Calculated properties

crystal, system, method, remark, molecular adsorption energy (negative if bound) [eV]
bare W(110), "tetrakis(dimethylamido)hafnium adsorbed on a full inhibitor layer of acetic acid (bound by AcOH → C2H3O2* + ½ H2; 7.4 per nm²), 1.48 nm² cell", rev-vdW-DF2//r2SCAN+rVV10, not checked against measurements, -0.51
amorphous Si3N4 with 4.3 NH2 and 4.3 NH per nm², "dichlorobis(cyclopentadienyl)hafnium adsorbed on a full inhibitor layer of acetylacetone (enol) (bound by Hacac + NH2* → C5H7O2* + NH3; 3.4 per nm²), less one molecule per cell,, 1.16 nm² cell", optB88-vdW//r2SCAN+rVV10, not checked against measurements; one patch of a glass that a learned potential made; the slab has a lower form, -1.27
amorphous HfO2 with 6.7 OH per nm², "tricarbonyl(2,3-dimethylbutadiene)ruthenium adsorbed, 1.19 nm² cell", r2SCAN+rVV10, not checked against measurements; one patch of a glass that a learned potential made, -1.09
bare ruthenium(0001), "dichlorobis(cyclopentadienyl)hafnium adsorbed on a full inhibitor layer of butanethiol (bound by BuSH → C4H9S* + ½ H2; 5.7 per nm²), less one molecule per cell,, surface cell area 1.57 nm²", optB88-vdW//r2SCAN+rVV10, not checked against measurements, -0.82
"SiOCH, modeled as methylated amorphous SiO2 with 2.8 Si-CH3 and 1.4 OH per nm²", "(2,4-dimethylpentadienyl)(ethylcyclopentadienyl)ruthenium adsorbed on a full inhibitor layer of acetic acid (bound by AcOH + OH* → C2H3O2* + H2O; 0.7 per nm²), surface cell area 1.45 nm²", optB88-vdW//r2SCAN+rVV10, not checked against measurements; one patch of a glass that a learned potential made; the slab may have a lower form, -0.90
amorphous Al2O3 film surface with an areal OH density of 7.2/nm², "MoO2Cl2 adsorbed on a full inhibitor layer of hexafluoroacetylacetone (enol) (bound by Hhfac + OH* → C5HO2F6* + H2O; 2.7 per nm²), less one molecule per cell,, surface cell area 1.11 nm²", HSE06-D3(BJ)//r2SCAN+rVV10, not checked against measurements; one patch of a glass that a learned potential made; the slab has a lower form, -0.61
O-terminated TiN(111) with 1 ML O on the sites of the next N layer and H on 1/3 of the O atoms, "bis(cyclopentadienyl)cobalt adsorbed, surface cell area 0.93 nm²", RPBE//r2SCAN+rVV10, not checked against measurements, 0.06
bare molybdenum(110), "trimethylindium adsorbed on a full inhibitor layer of aniline (bound by aniline → C6H6N* + ½ H2; 2.6 per nm²), surface cell area 1.54 nm²", optB88-vdW//r2SCAN+rVV10, not checked against measurements; its electronic state is in doubt, -0.83